Simulation summary

| formula | symmetry | case | functional | lowest optical phonon at the zone centre (negative if imaginary) [cm⁻¹] |
|---|---|---|---|---|
| ordered CdS<sub>0.5</sub>Se<sub>0.5</sub> | P3m1 | (0001) plane strained biaxially by +2.25%, remaining dimensions unchanged | PBE+D4 | 34.46 |
| LuZrNbAl | Pmm2 | - | PET-MAD-S 1.6 (machine-learned potential) | 61.10 |
| PdAgAl<sub>4</sub> | P4/mmm | - | PET-OMat-S (machine-learned potential) | 49.66 |
| Mg<sub>3</sub>SbBi | P3m1 | - | MACE-MPA-0 (machine-learned potential) | 55.27 |